Computed values

ordered PbZr₀.₅Hf₀.₅O₃ (P4mm, tetragonal) by MACE-MPA-0 (machine-learned potential) → lowest optical phonon at the zone centre (negative if imaginary) -58.54 cm⁻¹
Ag3 La1 Si2 (P6/mmm, hexagonal) by PET-OMAD-S (machine-learned potential) → lowest optical phonon at the zone centre (negative if imaginary) 51.05 cm⁻¹
Al3 As2 P1 (P3m1, trigonal) by PBE+D3(BJ) → lowest optical phonon at the zone centre (negative if imaginary) 67.20 cm⁻¹
epsilon-InSe (P-6m2), +1% biaxial strain in the (0001) plane by PBE+D3(BJ) → lowest optical phonon at the zone centre (negative if imaginary) 20.55 cm⁻¹